First-principles data

According to a collision-limit estimate on r2SCAN-D4//PBE0-D3(BJ), the gas-phase reaction Ga(CF3)Cl2 → GaCl2 + CF3 (remark: not checked against measurements) has a log10 of an upper bound on the high-pressure rate constant in s⁻¹ (200 °C) of -9.7, a log10 of an upper bound on the high-pressure rate constant in s⁻¹ (300 °C) of -4.8 and a log10 of an upper bound on the high-pressure rate constant in s⁻¹ (400 °C) of -1.4.